Computed values

We ran r²SCAN on NbP (I4_1md) and found that its hyperbolic bandwidth is 0.00 eV, its C* (CIE L*C*h) is 4, its CIELAB L* is 76, its a* (+ red, − green) is 1, its b* color value (+ yellow, − blue) is 4 and its solar absorption efficiency of a flat surface is 49 %.
We ran r²SCAN on CGaNSi (Pmm2) and found that its formation energy is -0.43 eV/atom.
When AuS (P2_1/c) (temperature: 300) is calculated with Boltzmann equation in r2SCAN+rVV10, the r2SCAN BTE lattice thermal conductivity at room temperature, averaged over x, y and z is 6.47 W/m-K, the 300 K lattice thermal conductivity (LTC) in the lowest-κ direction from r2SCAN Boltzmann transport calculations is 3.90 W/m-K, the max/min LTC anisotropy at room temperature (DFT-r2SCAN + BTE) is 2.29, the average phonon broadening relative to mode frequency at room temperature from the BTE with the r2SCAN functional is 0.57 % and the coherence fraction κC/(κP + κC) at room temperature from r2SCAN BTE calculations is 1.03 %.
When the (01-12) face of Mo3Nb2Ta (P-3m1) is calculated with r²SCAN, the specific surface energy is 2.80 J/m^2.
We ran r²SCAN on the (10-11) face of CeLaN3Sr (P3m1) and found that its specific surface energy is 0.96 J/m^2.
When TiNb5SnTe (Pmm2) is calculated with r2SCAN+rVV10, the formation energy is -0.31 eV/atom.
When B4TbV (Pbam) is calculated with phonons alone in PBEsol, at 300 K, the electronic mean free path ℓ at room temperature is 11.3 nm.
We ran r2SCAN+rVV10 on As4GaLi (P2_1/c) and found that its volume per atom is 24.0 A^3/atom.